Computed values

ScGa2AlO6 (space group R3) by DFT-PBE -> density 5.054 g/cm³, mean distance to the nearest neighbour 1.938 Å, lattice constant a 5.081 Å, lattice constant c 13.55 Å, mean distance from the Sc site to its 6 nearest neighbours 2.118 Å
rhombohedral GaAl₃O₆ (space group R-3) by DFT-PBE -> density 4.521 g/cm³, mean distance to the nearest neighbour 1.883 Å, lattice constant a 4.868 Å, lattice constant c 26.49 Å
orthorhombic CaCeCoO₄ (space group Aem2) by DFT (LDA) -> density 6.372 g/cm³, mean distance to the nearest neighbour 1.989 Å, lattice constant a 5.345 Å, lattice constant b 5.176 Å, lattice constant c 11.42 Å, mean distance from the Co site to its 4 nearest neighbours 1.867 Å
trigonal Be₄Zn₄S₇Se (space group P3m1) by DFT-PBE -> density 3.525 g/cm³, mean distance to the nearest neighbour 2.201 Å, lattice constant a 3.666 Å, lattice constant c 24.32 Å, mean distance from the Be site to its 4 nearest neighbours 2.189 Å
trigonal InBN₂ (space group P3m1) by rev-vdW-DF2 -> density 6.405 g/cm³, mean distance to the nearest neighbour 1.866 Å, lattice constant a 2.973 Å, lattice constant c 10.41 Å, mean distance from the In site to its first shell of neighbours 2.091 Å
cubic Ni₃Pt (space group Fm-3m) by DFT-PBE -> density 12.53 g/cm³, mean distance to the nearest neighbour 2.519 Å, lattice constant a 5.817 Å, mean distance from the Pt site to its 8 nearest neighbours 2.519 Å
cubic Na₂KAlF₆ (space group Fm-3m) by DFT-PBEsol -> density 2.486 g/cm³, mean distance to the nearest neighbour 2.113 Å, lattice constant a 8.453 Å, mean distance from the Al site to its 6 nearest neighbours 1.816 Å
rhombohedral Na₃AsS₃ (space group R3c) by DFT-PBEsol -> density 2.630 g/cm³, mean distance to the nearest neighbour 2.510 Å, lattice constant a 11.36 Å, lattice constant c 8.139 Å, mean distance from the Na site to its 3 nearest neighbours 2.822 Å; vs experiment: Na3AsS3 (P213): density = 2.47 g/cm³
RuNi3Ge2Si2 (space group Pm) by DFT-PBEsol -> density 7.733 g/cm³, mean distance to the nearest neighbour 2.331 Å, lattice constant a 5.499 Å, lattice constant b 3.103 Å, lattice constant c 6.024 Å, β of the conventional cell 90.51 °
cubic CoV₂ (space group Fm-3m) by DFT (LDA) -> density 6.688 g/cm³, mean distance to the nearest neighbour 2.349 Å, lattice constant a 5.426 Å, mean distance from the V site to its 4 nearest neighbours 2.349 Å
tetragonal Ge₂HfSnO₆ (space group I4/m) by DFT-PBEsol -> density 7.139 g/cm³, mean distance to the nearest neighbour 2.118 Å, lattice constant a 5.570 Å, lattice constant c 8.075 Å, mean distance from the Ge site to its 12 nearest neighbours 2.831 Å
hexagonal Y₅AlP₆ (space group P-6m2) by DFT-PBEsol -> density 3.500 g/cm³, mean distance to the nearest neighbour 2.667 Å, lattice constant a 4.686 Å, lattice constant c 16.40 Å, mean distance from the P site to its 5 nearest neighbours 2.717 Å
hexagonal ScReC₂ (space group P6₃/mmc) by DFT-PBEsol -> density 10.02 g/cm³, mean distance to the nearest neighbour 2.171 Å, lattice constant a 3.023 Å, lattice constant c 10.69 Å, mean distance from the Re site to its 6 nearest neighbours 2.143 Å
tetragonal TlS (space group I4/mcm) by DFT (LDA) -> density 8.110 g/cm³, mean distance to the nearest neighbour 2.728 Å, lattice constant a 7.582 Å, lattice constant c 6.736 Å, mean distance from the S site to its 2 nearest neighbours 2.551 Å; vs experiment: density = 7.61 g/cm³ (tetragonal), a = 7.79, c = 6.79 Å (tetragonal)
rhombohedral In₂SbAl₂As₅ (space group R3m) by DFT-PBEsol -> density 4.807 g/cm³, mean distance to the nearest neighbour 2.562 Å, lattice constant a 4.140 Å, lattice constant c 54.45 Å, mean distance from the Sb site to its 4 nearest neighbours 2.818 Å
hexagonal Na₆CS (space group P-6m2) by DFT-PBEsol -> density 1.792 g/cm³, mean distance to the nearest neighbour 2.640 Å, lattice constant a 4.772 Å, lattice constant c 8.553 Å, mean distance from the S site to its 11 nearest neighbours 3.073 Å
tetragonal Sr₂ZrTiO₆ (space group P4/mmm) by DFT-PBE -> density 5.063 g/cm³, mean distance to the nearest neighbour 2.157 Å, lattice constant a 4.079 Å, lattice constant c 8.089 Å, mean distance from the Zr site to its 6 nearest neighbours 2.065 Å
tetragonal NiHgPb₄ (space group I422) by DFT-PBE -> density 11.44 g/cm³, mean distance to the nearest neighbour 3.031 Å, lattice constant a 7.538 Å, lattice constant c 5.558 Å, mean distance from the Ni site to its 10 nearest neighbours 3.081 Å
orthorhombic HfSi (space group Cmcm) by DFT-PBEsol -> density 8.806 g/cm³, mean distance to the nearest neighbour 2.696 Å, lattice constant a 3.689 Å, lattice constant b 6.370 Å, lattice constant c 6.630 Å, mean distance from the Hf site to its 10 nearest neighbours 3.017 Å; vs experiment: HfSi (FeB type, Pnma): density = 10.27 g/cm³
tetragonal Mg₃SnS₂Te₂ (space group P4/mmm) by DFT-r2SCAN -> density 4.371 g/cm³, mean distance to the nearest neighbour 2.753 Å, lattice constant a 4.057 Å, lattice constant c 11.80 Å, mean distance from the Mg site to its 6 nearest neighbours 2.882 Å
hexagonal Zr₂NbC (space group P6₃/mmc) by DFT-PBEsol -> density 7.066 g/cm³, mean distance to the nearest neighbour 2.480 Å, lattice constant a 3.187 Å, lattice constant c 15.36 Å, mean distance from the Nb site to its 12 nearest neighbours 3.150 Å
tetragonal Mg₂MnZnO₄ (space group P4mm) by DFT-PBEsol (remark: not the ground state) -> density 4.948 g/cm³, mean distance to the nearest neighbour 2.114 Å, lattice constant a 3.005 Å, lattice constant c 8.658 Å, mean distance from the Mn site to its 6 nearest neighbours 2.159 Å
cubic Na₂O (space group Pn-3m) by DFT-PBEsol -> density 1.636 g/cm³, mean distance to the nearest neighbour 2.170 Å, lattice constant a 5.011 Å, mean distance from the Na site to its 2 nearest neighbours 2.170 Å; vs experiment: Na2O (Fm-3m): density = 2.39 g/cm³ (298 K)
monoclinic HfV₂O₆ (space group C2) by DFT-PBEsol -> density 3.441 g/cm³, mean distance to the nearest neighbour 1.785 Å, lattice constant a 10.22 Å, lattice constant b 5.595 Å, lattice constant c 6.353 Å, β of the conventional cell 90.00 °